Calculated properties

Task: estimate the PBE0-D3(BJ) result for the gas-phase reaction PdCl2(cod) → PdCl2 + cod (cod: 1,5-cyclooctadiene).
Answer: shortest Pd-C distance to the leaving ligand in the reactant 2.180 Å, r$_{max}$(Pd–C), leaving ligand, reactant 2.201 Å, summed Wiberg-Mayer bond order to the departing ligand 1.27, QTAIM charge of the leaving ligand in the reactant 0.39 e and D$_{e}$ (frozen fragment geometries) 398 kJ/mol

Task: estimate the PBE0-D3(BJ) result for the gas-phase reaction Pd(EtCp)2 → Pd(EtCp) + EtCp (remark: a ground state's spin is unsure).
Answer: shortest Pd-C distance to the leaving ligand in the reactant 2.359 Å, r$_{max}$(Pd–C), leaving ligand, reactant 2.379 Å, summed Wiberg-Mayer bond order to the departing ligand 0.89, QTAIM charge of the leaving ligand in the reactant -0.25 e and D$_{e}$ (frozen fragment geometries) 284 kJ/mol